Simulation summary

compound & system & functional & remark & result \\
\hline
gaseous TiCl3(OPh) & name: trichloro(phenoxo)titanium & ωB97M-V//ωB97X-D3(BJ) & not checked against measurements & VIE 9.04 eV; adiabatic ionization energy (AIE) 8.54 eV; E(neutral) − E(anion) with both at the neutral equilibrium geometry 2.01 eV; EA_ad 2.74 eV \\
gaseous BMe3(NH3) & name: amminetrimethylboron & PBE0-D3(BJ)//ωB97X-D3(BJ) & not checked against measurements & VIE 9.35 eV; adiabatic ionization energy (AIE) 8.29 eV \\
gaseous CrOCl4 & name: tetrachlorooxochromium & r²SCAN-D4//ωB97X-D3(BJ) & not checked against measurements; the double hybrid and the other functionals disagree & VIE 10.01 eV; adiabatic ionization energy (rearranged cation) 9.62 eV \\
gaseous nBuNH2 & name: butylamine & r²SCAN-D4//ωB97X-D3(BJ) & this method's mean absolute error is over its lab check's limit & VIE 8.88 eV \\
gaseous AlMe(OAc) & name: (acetato)(methyl)aluminium & ωB97M-V//ωB97X-D3(BJ) & not checked against measurements & VIE 6.90 eV; adiabatic ionization energy (AIE) 5.80 eV; E(neutral) − E(anion) with both at the neutral equilibrium geometry 0.49 eV; EA_ad 0.98 eV; anion VDE 1.40 eV \\
gaseous BMe3 & name: trimethylborane & r²SCAN-D4//ωB97X-D3(BJ) & this method's mean absolute error is over its lab check's limit & VIE 10.39 eV \\
gaseous V(vinyl)Cl3 & name: trichloro(vinyl)vanadium & ωB97M-V//ωB97X-D3(BJ) & not checked against measurements; unsure, as CCSD(T) disagrees & VIE 9.09 eV; adiabatic ionization energy (rearranged cation) 8.36 eV; EA_ad 3.64 eV \\
gaseous Al(CF3)2 & name: bis(trifluoromethyl)aluminium & CCSD(T)//ωB97X-D3(BJ) & not checked against measurements & VIE 9.17 eV; adiabatic ionization energy (rearranged cation) 4.88 eV; E(neutral) − E(anion) with both at the neutral equilibrium geometry 2.22 eV; EA_ad 2.72 eV; anion VDE 3.16 eV \\